First-principles data

| compound | case | theory | remark | C_Q(⁷¹Ga) [MHz] |
|---|---|---|---|---|
| amorphous ternary oxide containing indium and gallium in a mole ratio of 1 to 2 | Ga atom (bonded to 4 O at 1.81 to 1.91 Å), non-defective cell, melt-quench realization 7 | LAK on r²SCAN geometries | such values missed their lab check; a learned potential made the glass | 26.2 |
| amorphous In-Ga oxide (In:Ga = 1:5) | Ga atom (bonded to 5 O at 1.90 to 2.04 Å), defect-free, quenched sample 7 | r²SCAN with semicore states | such values missed their lab check; a learned potential made the glass | 24.2 |